Simulation summary

At the PBEsol on r2SCAN geometries level, Ag_Cu substitutional defect in amorphous Cu50Zr50 (mean over sites) (remark: the same calculation in r2SCAN missed its lab check; a learned potential made the glass; only 1 site gave a value; sites were chosen for an easy hop of the host's atom) shows a vacancy-assisted diffusion activation energy measured from the Cu self-diffusion value (difference of migration barriers, less the binding to the vacancy) of -0.22 eV.